Simulation summary

Formula & System & Method & Remark & Thermochemical threshold at 0 K [eV] \\
\hline
gas-phase dissociative ionization e⁻ + MoO(acac) → Mo(acac)⁺ + O + 2 e⁻ & acac: acetylacetonato & r2SCAN-D4//ωB97X-D3(BJ) & not checked against measurements; a ground state's spin is unsure & 12.66 \\
gas-phase dissociative ionization e⁻ + GaMe2(OMe) → GaMe2⁺ + OCH3 + 2 e⁻ & - & PBE0-D3(BJ)//ωB97X-D3(BJ) & not checked against measurements & 9.77 \\
the gas-phase dissociative electron attachment e⁻ + CrCp → Cr⁻ + Cp & - & PBE0-D3(BJ)//ωB97X-D3(BJ) & not checked against measurements & 1.95 \\
EI fragmentation of gaseous Sb(NH2) to Sb⁺ (Sb(NH2) + e⁻ → Sb⁺ + NH2 + 2e⁻) & - & CCSD(T)//ωB97X-D3(BJ) & not checked against measurements; a ground state's spin is unsure; an atom's spin-orbit lowering may be too small & 10.96 \\
gas-phase dissociative electron attachment e⁻ + SiF3(SMe) → SiF3 + SMe⁻ & - & CCSD(T)//ωB97X-D3(BJ) & not checked against measurements & 2.22 \\
dissociative electron attachment to gas-phase SnBr3I yielding Br⁻ and SnBr2I & - & ωB97M-V//ωB97X-D3(BJ) & not checked against measurements & -0.38 \\
Cl⁻ + Rh(OH)⁺ ion-pair channel of gas-phase RhCl(OH) under electron impact & - & PBE0-D3(BJ)//ωB97X-D3(BJ) & not checked against measurements; a ground state's spin is unsure & 8.34 \\
dissociative electron attachment to gas-phase MoF5(NCO) yielding F⁻ and MoF4(NCO) & - & r2SCAN-D4//ωB97X-D3(BJ) & not checked against measurements & 0.78 \\
gas-phase ion-pair formation e⁻ + RuEt → Ru⁻ + C2H5⁺ + e⁻ & - & B2GP-PLYP-D3(BJ)//ωB97X-D3(BJ) & not checked against measurements; a species has a lower, rearranged form; an atom's spin-orbit lowering may be too small & 9.32 \\
Br⁻ + CH⁺ ion-pair channel of gas-phase CHBr under electron impact & - & PBE0-D3(BJ)//ωB97X-D3(BJ) & not checked against measurements; a ground state's spin is unsure & 11.17 \\
gas-phase ion-pair formation e⁻ + MoO2(OMe)2 → MoO2(OMe)⁻ + OCH3⁺ (rearranged) + e⁻ & - & ωB97M-V//ωB97X-D3(BJ) & not checked against measurements & 9.29 \\
the gas-phase ion-pair formation e⁻ + C2H5F → CH2FCH2⁺ (rearranged) + H⁻ + e⁻ & parent molecule: fluoroethane & B2GP-PLYP-D3(BJ)//ωB97X-D3(BJ) & not checked against measurements & 11.46 \\
H⁻ + Te(NCO)⁺ ion-pair channel of gas-phase TeH(NCO) under electron impact & - & r2SCAN-D4//ωB97X-D3(BJ) & not checked against measurements & 10.46 \\
gas-phase EI fragmentation pathway InF(NH2)2 + e⁻ → [InF(NH2)]⁺ + NH2 + 2e⁻ & - & CCSD(T)//ωB97X-D3(BJ) & not checked against measurements & 10.79 \\
gas-phase dissociative electron attachment e⁻ + AlMe(OSiH3) → AlMe + SiH3O⁻ & - & PBE0-D3(BJ)//ωB97X-D3(BJ) & not checked against measurements & 1.17 \\
H atom elimination from GeH2(PH3) upon gas-phase electron capture to leave the GeH(PH3)⁻ anion & - & PBE0-D3(BJ)//ωB97X-D3(BJ) & not checked against measurements; a ground state's spin is unsure & 2.23 \\
the gas-phase ion-pair formation e⁻ + IrCp(C4H6) → Ir(C4H6)⁺ + Cp⁻ + e⁻ & ligand: butadiene & ωB97M-V//ωB97X-D3(BJ) & not checked against measurements & 9.96 \\
gas-phase dissociative ionization e⁻ + Mo(iPrCp)2H → Mo(iPrCp)H + iPrCp⁺ (rearranged) + 2 e⁻ & - & PBE0-D3(BJ)//ωB97X-D3(BJ) & not checked against measurements; a ground state's spin is unsure & 11.92 \\
gas-phase dissociative ionization e⁻ + SnH3(vinyl) → SnH3 + C2H3⁺ + 2 e⁻ & - & CCSD(T)//ωB97X-D3(BJ) & not checked against measurements & 11.87 \\
breakup of a free Sb(NH2) molecule into atomic antimony and NH2⁻ on electron capture & - & B2GP-PLYP-D3(BJ)//ωB97X-D3(BJ) & not checked against measurements; a ground state's spin is unsure & 1.68 \\
dissociative electron attachment to gas-phase InClBr yielding Cl⁻ and InBr & - & CCSD(T)//ωB97X-D3(BJ) & not checked against measurements & -1.70 \\
gas-phase ion-pair formation e⁻ + ZnEt(NEt2) → ZnEt⁻ + NEt2⁺ (rearranged) + e⁻ & - & r2SCAN-D4//ωB97X-D3(BJ) & not checked against measurements & 7.40 \\
the gas-phase dissociative ionization e⁻ + isoprene → CH2CHC(CH2)2⁺ (rearranged) + H + 2 e⁻ & parent molecule: 2-methyl-1,3-butadiene & ωB97M-V//ωB97X-D3(BJ) & - & 11.63 \\
gas-phase dissociative electron attachment e⁻ + Fe(dmbd) → Fe⁻ + dmbd & dmbd: 2,3-dimethylbutadiene & B2GP-PLYP-D3(BJ)//ωB97X-D3(BJ) & not checked against measurements & 0.51 \\
gas-phase dissociative electron attachment e⁻ + InHMe → InH + CH3⁻ & - & CCSD(T)//ωB97X-D3(BJ) & not checked against measurements & 1.00 \\
gas-phase dissociative ionization e⁻ + i-Si4H10 → Si(SiH3)3⁺ + H + 2 e⁻ & - & r2SCAN-D4//ωB97X-D3(BJ) & not checked against measurements & 10.79 \\
F atom elimination from SbF2 upon gas-phase electron capture to leave the SbF⁻ anion & - & CCSD(T)//ωB97X-D3(BJ) & not checked against measurements & 3.24 \\
electron ionization of gaseous CaBr with loss of a neutral bromine atom to leave Ca⁺ + 2e⁻ & - & PBE0-D3(BJ)//ωB97X-D3(BJ) & not checked against measurements & 9.71 \\
gas-phase reaction e + Pd(OH)2 → OH⁺ + Pd(OH) + 2e & - & B2GP-PLYP-D3(BJ)//ωB97X-D3(BJ) & not checked against measurements & 15.36 \\
gas-phase electron-impact dissociative ionization e + GaFCl2 → GaCl2⁺ + F + 2e & - & CCSD(T)//ωB97X-D3(BJ) & not checked against measurements & 13.40 \\
gas-phase EI fragmentation pathway SeF4 + e⁻ → SeF3 + F⁺ + 2e⁻ & - & r2SCAN-D4//ωB97X-D3(BJ) & not checked against measurements & 21.39 \\
gas-phase dissociative electron attachment e⁻ + MoCpH(CO)2 → MoH(CO)2 + Cp⁻ & - & B2GP-PLYP-D3(BJ)//ωB97X-D3(BJ) & not checked against measurements; a ground state's spin is unsure & 2.72 \\